α-Ga2O3 (R-3c) with Ta on 6.25% of the Ga sites (2.6×10²¹ cm⁻³), periodic array of neutral dopants, at the undoped r2SCAN lattice, no spin-orbit coupling by HSE06 on r2SCAN geometries (remark: not checked against measurements; dopant states pin the Fermi level, so the carrier count is an estimate) -> mean energy of the lowest Ta d majority-channel level in the conduction band above the VB edge 5.25 eV, lowest majority-spin conduction-band Ta d level, bottom relative to E_VBM 5.19 eV, upper edge of the lowest majority-spin Ta d band in the conduction band, above the VBM 5.33 eV, occupation of the lowest majority-spin Ta d state in the CB 96 %, fraction on Ta of the lowest Ta d level in the majority-spin conduction band 77 %